## LaYCr2O6 (P4/mmm), on the lattice of LaYTi2O6
DFT-PBE results
total magnetic moment per atom: 0.60 Bohr magnetons per atom

## MnSnS3 (R3m)
rev-vdW-DF2 results
total magnetic moment per atom: 0.55 Bohr magnetons per atom

## barringerite (Fe2P), spins ferromagnetic
DFT-PBEsol results
total magnetic moment per atom: 0.92 Bohr magnetons per atom
lab value: Fe2P (hexagonal, P-62m): saturation moment per atom 0.98 μB

## Ru2Co3Ni3 (P-4m2), on the lattice of Fe2Co3Ni3
DFT-PBE results
total magnetic moment per atom: 0.68 Bohr magnetons per atom

## Hf2Ti2VSi3 (Pm), +1.5% biaxial strain in the (010) plane
DFT-PBE results
total magnetic moment per atom: 0.08 Bohr magnetons per atom

## MnZn (Pm-3m), +1% biaxial strain in the (110) plane
DFT-PBE results
total magnetic moment per atom: 1.40 Bohr magnetons per atom

## V2CN (P-3m1), spins ferromagnetic
DFT-PBE results
total magnetic moment per atom: 0.15 Bohr magnetons per atom

## MnCoPdNi (Pmmm), -1% biaxial strain in the (100) plane
DFT-PBE results
total magnetic moment per atom: 1.53 Bohr magnetons per atom